Computed values

1. amorphous SiO2 with 4.1 OH/nm², reaction O-H* + MoCl5 → O-MoCl4* + HCl at a full inhibitor layer of acetic acid (bound by AcOH + OH* → C2H3O2* + H2O; 3.4 per nm²), less one molecule per cell,, 1.45 nm² cell, gas at 10 Pa: transition-state theory on HSE06-D3(BJ)//r2SCAN+rVV10 (remark: not checked against measurements; one patch of a glass that a learned potential made; the slab has a lower form; with estimated vibrations) Arrhenius E_a of the reaction from the adsorbed state at 400 °C 1.24 eV, log10 of the surface reaction rate constant relative to the adsorbed state, k in s⁻¹, T = 400 °C 3.9, log10 k_r (reverse reaction, k_r in s⁻¹) at 400 °C 5.7, log10 γ (γ = reaction probability per collision) at 400 °C -5.6
2. bare Ru(0001), reaction HfCp(NMe2)3 → C11H22HfN3* + H* (by C-H scission; HfCp(NMe2)3 = (cyclopentadienyl)tris(dimethylamido)hafnium) at a full inhibitor layer of methanethiol (bound by MeSH → CH3S* + ½ H2; 6.3 per nm²), less one molecule per cell,, 1.57 nm² cell, gas at 10 Pa: transition-state theory on rev-vdW-DF2//r2SCAN+rVV10 (remark: not checked against measurements; the inhibitors move aside, over an unknown barrier; with estimated vibrations) Arrhenius E_a of the reaction from the adsorbed state at 250 °C 0.59 eV, log10 of the surface reaction rate constant relative to the adsorbed state, k in s⁻¹, T = 250 °C 2.7, log10 k_r (reverse reaction, k_r in s⁻¹) at 250 °C 8.8, log10 γ (γ = reaction probability per collision) at 250 °C -11.7
3. amorphous HfO2 with 6.7 OH/nm², reaction O-H* + MoCl5 → O-MoCl4* + HCl, 1.19 nm² cell, gas at 10 Pa: transition-state theory on rev-vdW-DF2//r2SCAN+rVV10 (remark: this method missed its lab check on sticking probabilities; includes a rearrangement of the surface; one patch of a glass that a learned potential made; the saddle may be that of another motion; with estimated vibrations) Arrhenius E_a of the reaction from the adsorbed state at 250 °C 0.76 eV, log10 of the surface reaction rate constant relative to the adsorbed state, k in s⁻¹, T = 250 °C 4.6
4. NH2/NH-terminated amorphous Si3N4 (4.3 NH2/nm², 4.3 NH/nm²), reaction [C2H2N3]* + MoCl5 → Cl* + [C2H2N3]MoCl4 at a full inhibitor layer of 1,2,4-triazole (bound by triazole + NH2* → C2H2N3* + NH3; 3.4 per nm²), 1.16 nm² cell, gas at 10 Pa: transition-state theory on r2SCAN+rVV10 (remark: not checked against measurements; from a constrained structure, not a true saddle; its edge-sharing tetrahedra may be unusually reactive; one patch of a glass that a learned potential made; the slab has a lower form; with estimated vibrations) Arrhenius E_a of the reaction from the adsorbed state at 400 °C 2.53 eV, log10 of the frequency factor for reaction of the adsorbed molecule in s⁻¹ at 400 °C 13.2, log10 of the surface reaction rate constant relative to the adsorbed state, k in s⁻¹, T = 400 °C -5.7, log10 k_r (reverse reaction, k_r in s⁻¹) at 400 °C 1.6, log10 γ (γ = reaction probability per collision) at 400 °C -13.7